| compound | space group | method | abs. cross section per particle volume (small sphere in water, 400–700 nm) [μm²/μm³] | abs. cross section per particle volume (small sphere in water, 700–1350 nm) [μm²/μm³] |
|---|---|---|---|---|
| Rh₃ZnGa₂ | P4/mmm, No. 123 | r2SCAN | 15 | 6.9 |